Computed values

HSE06 run on MnCuO2 [I4122] (remark: doubtful) finished: calculated Eg = 0.7 eV